First-principles data

Q: What does ωB97M-V//r²SCAN+rVV10 give for the reaction Hf(OiPr)* + F* + iPrOH(g) → Hf(OiPr)2* + HF(g) at a top Hf atom (originally bonded to 6 F; already out on the surface, 6.3 Å from its lattice site) on fluorinated (-111)-oriented slab of monoclinic HfO<sub>2</sub> with 18.3 × 10¹⁴ fluorine atoms per cm² (1.31 nm² cell of a rebuilt version of the surface) (remark: not checked against measurements; a state may be metastable; includes a rearrangement of the surface; the surface has many rebuilt forms, and lower ones may exist; the surface is metastable, as it has a lower form)?
A: The reaction energy of the ligand's uptake is -0.32 eV.

Task: estimate the ωB97M-V//r²SCAN+rVV10 result for the reaction Hf(NMe2)3* + F* + HNMe2(g) → Hf(NMe2)4* + HF(g) at a top Hf atom (originally bonded to 6 F) on non-crystalline HfOF<sub>2</sub> (surface area of 1.39 nm² per cell) (remark: not checked against measurements; one site of one small amorphous model).
Answer: reaction energy of the ligand's uptake 1.51 eV